{"compound": "cyclo[CH(SiH2)CHCHCHCH]* → cyclo[CH(SiH)CHCHCHCH]* + H* on Co/Si-terminated CoSi2(110)", "method": "optB88-vdW//rev-vdW-DF2", "remark": "not checked against measurements", "ΔEr (each adsorbed species calculated separately) [eV]": 0.25}